Simulation summary

According to PBEsol, Zr5Ti3Co2Ag6 (#107) has a total magnetic moment per atom of 0.10 μB/atom.
At the WC level, KIn2TiCl6 (#146) (under uniaxial strain of -3% in the [1-100] direction) shows a density of states within about 0.2 eV of the Fermi energy of 0.698 states/eV per atom, an electron spin polarization in an energy window around EF of 100 % and a largest local magnetic moment (spin contribution) of 0.950 μB.
At the LDA level, Ca2MgCo2 (#71) shows a density of states within about 0.2 eV of the Fermi energy of 0.712 states/eV per atom, an electron spin polarization in an energy window around EF of -23.68 % and a largest local magnetic moment (spin contribution) of 0.785 μB.
According to PBEsol, Sc3Ga2Al2N7 (#160) (under uniaxial strain of +2.4% in the [11-20] direction) has a volume of 10.0 Å³ per atom.